Computed values

vdW-DF3-opt1 predicts that the (1 1 0) cubic SnRu surface (Pm-3m) (d_slab = 9.0 Å) (remark: doubtful: it includes the strain energy of another functional's geometry) has a specific surface energy of 1.28 J/m².
WC predicts that the (11-20) hexagonal SnGaHf4N2 surface (P-6m2) (d_slab = 4.8 Å) (remark: doubtful: it includes the strain energy of another functional's geometry) has a specific surface energy of 1.96 J/m².
MACE-MPA-0 (machine-learned potential) predicts that the (010) surface of Ti3CN2 (Cmcm) (12.7 Å film) has a specific surface energy of 1.97 J/m².
HSE predicts that the (1 1 1) cubic Al2Y6O surface (Fm-3m) (d_slab = 10.9 Å) (remark: doubtful: it includes the strain energy of another functional's geometry) has a specific surface energy of 1.10 J/m².
GGA-PBEsol gives the (010) surface of Ca2SiO4 (C2/c) (11.0 Å film) a specific surface energy of 0.64 J/m².
GGA-PBEsol predicts that the (1 1 0) tetragonal Pt2Co surface (I41/amd) (d_slab = 8.0 Å) has a specific surface energy of 2.44 J/m².
WC gives the (1 1 0) tetragonal CoFeTi2Sb2 surface (I-42d) (d_slab = 4.1 Å) (remark: doubtful: it includes the strain energy of another functional's geometry) a specific surface energy of 1.77 J/m².
PET-MAD-S 1.6+D3(BJ) (machine-learned potential) predicts that the (11-20) rhombohedral ordered Mg0.4Cd0.6S0.6Se0.4 surface (R3m) (d_slab = 4.1 Å) has a specific surface energy of 0.51 J/m².
PET-OMat-S (machine-learned potential) gives the (1 1 0) tetragonal ZnCo2Y3 surface (P4/mmm) (d_slab = 9.4 Å) a specific surface energy of 1.04 J/m².
PET-OMAD-S (machine-learned potential) predicts that the (0 0 1) orthorhombic Ga2IrZr surface (Cmcm) (d_slab = 12.8 Å) has a specific surface energy of 1.78 J/m².
HSE predicts that the (110) surface of AuCu2 (I4/mmm) (8.6 Å film) (remark: doubtful: it includes the strain energy of another functional's geometry) has a specific surface energy of 1.06 J/m².
PET-MAD-S 1.6 (machine-learned potential) predicts that the (1 1 0) orthorhombic SnPd surface (d_slab = 9.9 Å) has a specific surface energy of 1.15 J/m².
GGA-PBEsol predicts that the (11-20) surface of MgPb3S2Se2 (R3m) (4.1 Å film) has a specific surface energy of 0.26 J/m².
rigid-ion Morse (force field) gives the (1 0 0) orthorhombic strontium zinc oxide surface (Pnma) (d_slab = 11.6 Å) (remark: doubtful: the cells may differ in a second way, such as a distortion that only some of them made, so their differences needn't come from the stated change) a specific surface energy of 1.51 J/m².
MS1 gives the (0 1 0) orthorhombic AuAg3S2 surface (Ibam) (d_slab = 19.0 Å) (remark: doubtful: it includes the strain energy of another functional's geometry) a specific surface energy of 0.13 J/m².
r²SCAN predicts that the (0 0 1) orthorhombic IrNbB3 surface (Cmcm) (d_slab = 7.9 Å) has a specific surface energy of 2.55 J/m².